Computed values

orthorhombic scandium bismuth telluride (Sc2BiTe) in Pbcm, #57; r²SCAN+rVV10; average volume of scandium atoms by Bader partitioning 12.7 Å^3; average volume of bismuth atoms by Bader partitioning 40.9 Å^3; average volume of tellurium atoms by Bader partitioning 39.3 Å^3
monoclinic sodium uranium tin telluride (Na2USnTe4) in P2/m, #10; r²SCAN+rVV10; m_e* (DOS) 3.7 m_0; N_C (300 K) 1.8e+20 per cm³; separation between the lowest conduction band and the next one of the same spin 0.18 eV; spin splitting between the conduction band edges 1.04 eV; effective mass of a hole (m*_h) 0.48 m_0; hole density-of-states effective mass 0.48 m_0